Simulation summary

In5N4P (R3m), (11-20) surface, 7.2 Å film by r²SCAN → mean nearest-neighbour (NN) spacing 2.148 angstrom, geometric slab thickness excluding atomic radii 7.008 angstrom, shortest interatomic distance 2.066 angstrom
Ta2Mo3 (R-3m) by PET-OMat-S (machine-learned potential) → bulk modulus 230 GPa
ordered Sn<sub>0.2</sub>Ge<sub>0.8</sub>S<sub>0.2</sub>Se<sub>0.8</sub> (Cm), neutral Se<sub>i</sub>, 30-atom cell, from the pure elements by r²SCAN → formation energy 1.11 eV
AlIn<sub>3</sub>N<sub>7</sub>Sc<sub>3</sub> (R3m) by evGW0@r2SCAN → calculated width of the largest electronic gap close to E<sub>F</sub> 2.284 eV, calculated occupied-unoccupied gap 2.284 eV
Ni<sub>2</sub>W (P6/mmm), (10-10) slab, 3.5 Å film by AM05 → workfunction 4.71 eV
ecandrewsite (O<sub>3</sub>TiZn), Mg<sub>Ti</sub>, 1 in 8 by r²SCAN → substitution energy E<sub>sub</sub> 6.52 eV
S<sub>3</sub>Se<sub>2</sub>TeZn<sub>6</sub> (P3m1), Cu<sub>Zn</sub> (site 4 of 6), 1 in 18 by r²SCAN → unit cell dimension a 3.938 angstrom, c-axis length 19.54 angstrom, mean dopant–neighbour distance over the 4 closest atoms 2.370 angstrom, relative change in volume per atom -0.720 %
CoNi<sub>5</sub>S<sub>8</sub> (I-4m2), neutral V<sub>Ni</sub> (4-fold site), 28-atom cell, from the pure elements by LDA (remark: doubtful: it includes the strain energy of another functional's geometry) → formation energy 1.75 eV
NbO<sub>4</sub>V (I4<sub>1</sub>/a), (001) slab, 12.6 Å film by r²SCAN → maximum local spin moment 1.630 Bohr magnetons
In<sub>5</sub>Zn<sub>2</sub>Zr<sub>4</sub> (P2/m) by r²SCAN → unit cell dimension a 7.479 angstrom, cell length b 3.221 angstrom, c-axis length 9.550 angstrom
CaMgNbN3 (C2) by r²SCAN → reciprocal of the direction-averaged inverse hole effective mass 0.617 mₑ
Br<sub>4</sub>ClCs<sub>2</sub>GeI (I4mm) by LDA (remark: doubtful: it includes the strain energy of another functional's geometry) → mixing energy relative to Cs<sub>2</sub>GeCl<sub>5</sub>I and Cs<sub>2</sub>GeBr<sub>5</sub>I in the I4mm structure 3.021 meV atom⁻¹
BaSrNiH4 (Cmcm) by PBEsol → mixing energy relative to Sr<sub>2</sub>NiH<sub>4</sub> and Ba<sub>2</sub>NiH<sub>4</sub> in the I4/mmm structure 6.859 meV atom⁻¹
GeSi<sub>2</sub>Ti<sub>5</sub> (Fmmm), neutral Ge<sub>Ti</sub> (14-fold site), 32-atom cell by PBEsol (remark: doubtful: it relaxed to a cell whose proportions differ from the given one's by over 8%) → DOS near E<sub>F</sub> (about ±0.4 eV) 0.914 states/eV per atom
Ga<sub>3</sub>Zn<sub>3</sub>Zr<sub>2</sub> (Pmmm), Tl<sub>Ga</sub> (next to 2 Ga, 6 Zn and 4 Zr), 1 in 12 by r²SCAN → DOS near E<sub>F</sub> (about ±0.4 eV) 0.246 states/eV per atom
stannite Cu<sub>2</sub>Se<sub>4</sub>SiZn by HSE06 → calculated width of the largest electronic gap close to E<sub>F</sub> 1.595 eV, calculated occupied-unoccupied gap 1.595 eV [measured: Cu2Se4SiZn (wurtz-stannite, Pmn21): band gap = 2.15 eV (indirect, E perpendicular to c, extrapolated to 0 K)]